Task: estimate the r2SCAN result for Cr₂As (100) in #129 (5.2-Å-thick slab).
Answer: E_vac − EF 4.04 eV